First-principles data

formula & space group & system & functional & remark & substitutional energy [eV] \\
\hline
CdZnSeTe & R3m & Ag$_\text{Zn}$, substituted fraction x = 1/7 & MACE-MPA-0 (machine-learned potential) & - & 0.95 \\
TiS$_2$ (titanium disulfide) & - & Sb$_\text{Ti}$ in a sheet, substituted fraction x = 1/12 & PBE & doubtful: it includes the strain energy of another functional's geometry & 3.90 \\
In$_3$NPAs & P3m1 & S$_\text{P}$, substituted fraction x = 1/4 & PBEsol & - & -0.78 \\
CdSn$_5$O$_6$ (cadmium tin oxide) & Pmm2 & S$_\text{O}$ (site 1 of 4), substituted fraction x = 1/12 & r2SCAN+D3(BJ) & - & 2.33 \\